Computed values

[the learned potential PET-OMATPES, at its own relaxed structure and not DFT's] Co2Si3 in Pcca: volume after relaxation with a machine learning potential = 11.77 Å³ per atom, formation energy from a machine learning potential at its own optimized geometries = -0.202 eV atom⁻¹, ML-potential decomposition energy (negative if stable, all structures relaxed with the same potential) = 241 meV atom⁻¹
[r²SCAN] V5Mn2Zn3 in Pmmm: largest site-resolved magnetic moment = 3.15 μ_B, saturation magnetisation μ_0M_s = 0.00 T, absolute DOS spin polarization at EF = 0.00 %
[r²SCAN] CaHgO2 in R-3m, no spin: V/N = 17 Å³ per atom
[r²SCAN] TaPt3 in Pm-3m: calculated bandgap = 0.0 eV
[r2SCAN+rVV10] NiSe in C2/m: mass density = 6.42 g/cm^3, cohesive energy Ec = 3.98 eV atom⁻¹, Fermi-level density of states = 0.69 per eV per atom [expt.: NiSe (phase not stated): density 7.2 g/cm³ (300 K), cohesive energy 728 kJ/mol (heats of formation)]
[r²SCAN] Cr4AlB4 in Immm, spin-unpolarized: calculated bandgap = 0.0 eV
[vdW-DF-cx] PtGeS3 in Pnma: ΔEf = -0.4 eV atom⁻¹
[r2SCAN+rVV10] Zr2Te3F2 in P-1: mass density = 5.63 g/cm^3, energy above the convex hull of competing phases = 58 meV atom⁻¹, cohesive energy Ec = 5.12 eV atom⁻¹, Fermi-level density of states = 0.12 per eV per atom
[r2SCAN+rVV10] Ti(CO3)2 in P2_1/c: calculated bandgap = 2.5 eV
[HSE] Lu2Sc6AlN9 in R-3: net magnetic moment μ = 0.0 μB per atom
[r2SCAN+rVV10] Ag2TaSbO6 in Pbca: V/N = 13 Å³ per atom
[r2SCAN+DMFT at 600 K with a fixed double counting] MoMn2C in C222_1, double counting: fixed, bands: r2scan, kelvin: 600: proportion of states on the magnetic ions at the poorer edge of the DMFT band gap, defined as 0 if the gap is absent or set by a broad band = 0.00 %
[r²SCAN] Si2B11P in Cm, (22-1) surface plane (remark: may be polar): surface formation energy = 2.9 J m-2
[r²SCAN] Ba2AgTaO5 in I4/mmm: V/N = 16 Å³ per atom
[r2SCAN+U+rVV10] ZnSb3O5F in Cc: net magnetic moment μ = 0.0 μB per atom
[r²SCAN] HfCuAg2 in P4/nmm: V/N = 17 Å³ per atom